First-principles data

* Ba₂Cu₃O₆ in Pmmm: r2SCAN density 5.31 g cm⁻³, formation energy ΔE_cp relative to the most competing phases 32 meV/atom, cohesive energy 4.56 eV/atom, density of states at the Fermi energy 0.37 per eV per atom
* NaMg₃CrO₅ in C2/m: r2SCAN+U volume per atom 10 Å³/atom
* Li2WTcO6 in R3: r2SCAN density 6.44 g cm⁻³, formation energy ΔE_cp relative to the most competing phases 38 meV/atom, cohesive energy 5.60 eV/atom
* Rb₂UCl₄F₂ in C2/m: r2SCAN+U (remark: the magnetic order is undecided) maximum local magnetic moment 1.60 μB, μ_0M 0.09 T, energetic preference for ferromagnetism over the lowest-lying alternative ordering 0.0 meV per magnetic atom
* LiMgBeH₅ in P1̄: r2SCAN enthalpy of formation -0.3 eV/atom
* CuHfNS in R3̄m: r2SCAN density 8.54 g cm⁻³, formation energy ΔE_cp relative to the most competing phases 58 meV/atom, cohesive energy 5.77 eV/atom
* defect chalcopyrite CdGa₂S₄: DD-RSH-CAM with spin-orbit coupling computed E_g 4.0 eV [measured: band gap 3.44 eV (defect chalcopyrite, 298 K)]
* Zr₃V₅N₄ in Pmm2: PBE G 124 GPa, Young's modulus (Y) 312 GPa
* Sr₂InTaO₆ in I4/m: PBE magnetization M 0.0 μB/atom
* VNi₆Rh in Cmmm: r2SCAN density 9.40 g cm⁻³, formation energy ΔE_cp relative to the most competing phases 45 meV/atom, cohesive energy 4.85 eV/atom, density of states at the Fermi energy 0.85 per eV per atom
* InAlTe2 in I4/mcm: r2SCAN+rVV10 magnetization M 0.0 μB/atom
* BiCl3 in P21/m: DD-r2SCANH with spin-orbit coupling computed E_g 4.0 eV
* SrP2O6 in Fdd2: DD-r2SCANH with spin-orbit coupling E_g^dir − E_g (DD-r2SCANH) 0.06 eV
* Rb2PdAu2(CN)4 in P-1: HSE06 computed E_g 3.5 eV
* LuCuO₂ in P6₃/mmc: r2SCANh volume per atom 14 Å³/atom
* Rb₃Cr₅O₁₀ in Cm: r2SCAN+rVV10 (remark: the magnetic order is undecided) magnetization M 0.7 μB/atom
* YBiSe3 in Pnma: PBE enthalpy of formation -1.1 eV/atom
* Rb₂TeSe₄ in C2/m, gap: G0W0, wavelength: 589, thickness: 500: r2SCAN+rVV10 with independent particles and G0W0's gap, at long wavelengths index of refraction n(λ → ∞) at the independent-particle level 2.67, static birefringence Δn (IPA) 0.427
* Gd₃IrAuIn in P3m1: r2SCAN computed E_g 0.0 eV
* MnFe(BO₃)(CO₃) in P2/c, transition: Néel: r2SCAN+U fit to orders, Monte Carlo Néel point from a spin-model fit to magnetic orders 206 K
* FeVO₃F in Cc: a study of an altermagnet's splitting in HSE06 (with r2SCAN+U's k-mesh correction) (remark: from a coarse k-mesh) HSE06-calculated average altermagnetic (AM) splitting of opposite-spin bands 0.134 eV
* Tl₂HgGeTe₄ in I4̄2m: HSE06 computed E_g 0.7 eV
* Ce2Ir2In in P4/mbm: r2SCAN density 11.89 g cm⁻³, formation energy ΔE_cp relative to the most competing phases 4 meV/atom, cohesive energy 5.72 eV/atom, density of states at the Fermi energy 1.18 per eV per atom
* ordered Mg₀.₅Zn₀.₅O in R3̄m: HSE06 magnetization M 0.0 μB/atom